First-principles data

PBEsol predicts that TiW5 (space group Cmmm) (at 3 GPa) has a density of states N(E) averaged over approximately E_F ± 0.2 eV of 0.645 states/eV per atom.
r2SCAN+SOC predicts that ThCu2Ge2 (space group I4/mmm) (on the lattice of ThPt2Ge2) has a density of states N(E) averaged over approximately E_F ± 0.2 eV of 0.275 states/eV per atom.
PBE predicts that iron dichloride (space group P42/mnm) (-2.4% biaxial strain in the (001) plane, other dimensions held) (remark: not the ground state; doubtful) has a density of states N(E) averaged over approximately E_F ± 0.2 eV of 1.135 states/eV per atom and an elastic strain energy of 6.449 meV/atom.
PBE gives AuAg2Sn (space group Pmm2) a density of states N(E) averaged over approximately E_F ± 0.2 eV of 0.287 states/eV per atom.
rev-vdW-DF2 gives ZrTaSnSe6 (space group P3m1) (+1% uniaxial strain along [11-20], other dimensions held) a density of states N(E) averaged over approximately E_F ± 0.2 eV of 0.310 states/eV per atom, an elastic strain energy of 0.820 meV/atom and a σ (uniaxial, tension positive) of 1.101 GPa.
PBEsol+SOC gives a two-dimensional structure of MoReSe4 a density of states N(E) averaged over approximately E_F ± 0.2 eV of 0.479 states/eV per atom.
AM05 predicts that WRu2 (space group Fd-3m) has a density of states N(E) averaged over approximately E_F ± 0.2 eV of 1.302 states/eV per atom.
PBE predicts that La2ScTiO6 (space group P4/mmm) (remark: doubtful) has a density of states N(E) averaged over approximately E_F ± 0.2 eV of 0.423 states/eV per atom, a spin polarisation of the electronic states near the Fermi level of 21.10 % and a largest atomic spin magnetic moment of 0.263 Bohr magnetons.
PBEsol predicts that LiMg2Ag (space group Fm-3m) (+1.5% uniaxial strain along [111]) has a density of states N(E) averaged over approximately E_F ± 0.2 eV of 0.336 states/eV per atom, an average band velocity magnitude at E_F of 10.43 10⁵ m/s, an elastic strain energy of 1.142 meV/atom and a σ (uniaxial, tension positive) of 1.462 GPa.
r2SCAN gives GeSb2Se4 (space group R-3m) (remark: doubtful) a density of states N(E) averaged over approximately E_F ± 0.2 eV of 0.216 states/eV per atom.
PBEsol gives HfTi2NbN4 (space group P2/m) (at 8 GPa) a density of states N(E) averaged over approximately E_F ± 0.2 eV of 0.398 states/eV per atom.
PW91 predicts that LiCaIn2 (space group F-43m) has a density of states N(E) averaged over approximately E_F ± 0.2 eV of 0.572 states/eV per atom and an average band velocity magnitude at E_F of 5.778 10⁵ m/s.
PBE gives BaMoO3 (space group Pm-3m) (on the lattice of BaPbO3) a density of states N(E) averaged over approximately E_F ± 0.2 eV of 0.526 states/eV per atom.
PBE gives HfRuTiN3 (space group P3m1) (on the lattice of HfZrTiN3) a density of states N(E) averaged over approximately E_F ± 0.2 eV of 0.586 states/eV per atom, a directionally averaged bare plasma frequency of 2.642 eV, an unscreened plasma energy in the basal plane of 3.065 eV, an intraband plasma frequency ω_p (E ∥ c) of 1.466 eV, an orientationally averaged ρλ figure of merit of 16.25 10⁻¹⁶ Ω m² and an in-plane ρ_0 × λ (⊥ c) of 12.59 10⁻¹⁶ Ω m².
rSCAN predicts that Mo (space group Im-3m) has a density of states N(E) averaged over approximately E_F ± 0.2 eV of 0.547 states/eV per atom and an average band velocity magnitude at E_F of 8.546 10⁵ m/s.
SCAN predicts that Ti2PN (space group P4/mmm) (at 12 GPa) has a density of states N(E) averaged over approximately E_F ± 0.2 eV of 0.510 states/eV per atom and an average band velocity magnitude at E_F of 5.791 10⁵ m/s.
PBEsol predicts that β′-MgAg (-1.5% biaxial strain in the (111) plane) has a density of states N(E) averaged over approximately E_F ± 0.2 eV of 0.282 states/eV per atom, an average band velocity magnitude at E_F of 12.90 10⁵ m/s, an elastic strain energy of 4.609 meV/atom and a mean in-plane stress (negative in compression) of -2.761 GPa.
LDA gives LaPd2In (space group P63/mmc) (at 8 GPa) (remark: doubtful: the average over energy may be far from the value at the Fermi level itself, and can even change the other way) a density of states N(E) averaged over approximately E_F ± 0.2 eV of 0.507 states/eV per atom.
MS2 predicts that Zr5C2N3 (space group R-3m) has a density of states N(E) averaged over approximately E_F ± 0.2 eV of 0.244 states/eV per atom.
rev-vdW-DF2 predicts that LaIr3Si2 (space group P6/mmm) has a density of states N(E) averaged over approximately E_F ± 0.2 eV of 0.238 states/eV per atom.
PBEsol gives γ-MoNi3 a density of states N(E) averaged over approximately E_F ± 0.2 eV of 0.779 states/eV per atom.
optB88-vdW predicts that SnSiGe2 (space group Fmm2) (+1% biaxial strain in the (001) plane) has a density of states N(E) averaged over approximately E_F ± 0.2 eV of 0.064 states/eV per atom, an elastic strain energy of 1.664 meV/atom and a mean in-plane stress (negative in compression) of 0.899 GPa.
r2SCAN+rVV10 predicts that AuGaSe2 (space group P4/nmm) has a density of states N(E) averaged over approximately E_F ± 0.2 eV of 0.247 states/eV per atom.
PBEsol gives AgCuCoSn (space group Pmm2) (+4.5% shear strain between [010] and [100]) a density of states N(E) averaged over approximately E_F ± 0.2 eV of 0.492 states/eV per atom, an elastic strain energy of 5.784 meV/atom and a τ of 2.715 GPa.
PBE+D3(BJ) gives In2B3N4P (space group R3m) a density of states N(E) averaged over approximately E_F ± 0.2 eV of 0.201 states/eV per atom.
LDA predicts that HfSi4C3Ge2 (space group R3m) has a density of states N(E) averaged over approximately E_F ± 0.2 eV of 0.282 states/eV per atom.
LDA gives RhNi (space group R-3m) a density of states N(E) averaged over approximately E_F ± 0.2 eV of 1.989 states/eV per atom, an average band velocity magnitude at E_F of 2.939 10⁵ m/s, a spin polarisation of the electronic states near the Fermi level of -5.44 % and a largest atomic spin magnetic moment of 0.134 Bohr magnetons.
LDA predicts that antifluorite dimagnesium stannide (remark: doubtful) has a density of states N(E) averaged over approximately E_F ± 0.2 eV of 0.074 states/eV per atom.
BLYP predicts that Heusler Ni2MnSn (space group Fm-3m) (+0.8% biaxial strain in the (111) plane) has a density of states N(E) averaged over approximately E_F ± 0.2 eV of 0.652 states/eV per atom, an average band velocity magnitude at E_F of 4.395 10⁵ m/s, a spin polarisation of the electronic states near the Fermi level of -29.25 % and a largest atomic spin magnetic moment of 3.575 Bohr magnetons.
optB88-vdW predicts that ZrSnS2Se2 (space group P2/m) has a density of states N(E) averaged over approximately E_F ± 0.2 eV of 0.204 states/eV per atom.
rSCAN gives Ti2Mo2CN3 (space group P3m1) (-1.5% uniaxial strain along [0001]) (remark: doubtful) a density of states N(E) averaged over approximately E_F ± 0.2 eV of 0.393 states/eV per atom, a spin polarisation of the electronic states near the Fermi level of -30.25 % and a largest atomic spin magnetic moment of 0.556 Bohr magnetons.
LDA predicts that yttrium disilicide (space group P6/mmm) has a density of states N(E) averaged over approximately E_F ± 0.2 eV of 0.578 states/eV per atom and an average band velocity magnitude at E_F of 6.985 10⁵ m/s.